At the HSE06 level, Ni on Si's site in 4H-SiC (space group P63mc) (4H polytype, charge -2, spin 1, on the hexagonal site of Si, about C3v symmetry, nucleus: C with 3 Si at 1.81 Å and 1 Ni at 2.03 Å, 2.03 Å from the atom with the most spin) shows a principal ¹³C hyperfine value (smallest in size) of -0.91 MHz, a principal ¹³C hyperfine value (middle in size) of -3.41 MHz, a principal ¹³C hyperfine value (largest in size) of -3.41 MHz and a core-polarization part of the isotropic ¹³C hyperfine coupling of -0.81 MHz.
According to HSE06, an arsenic-vacancy complex (As(C)–V(C)) in diamond (carbon) (charge 0, spin 1/2, about C2h symmetry, nucleus: C with 4 C at 1.54 to 1.56 Å, 2.47 Å from the atom with the most spin, mean of 4 alike) has a principal ¹³C hyperfine value (smallest in size) of 4.72 MHz, a principal ¹³C hyperfine value (middle in size) of 4.84 MHz, a principal ¹³C hyperfine value (largest in size) of 10.2 MHz and a core-polarization part of the isotropic ¹³C hyperfine coupling of -1.84 MHz.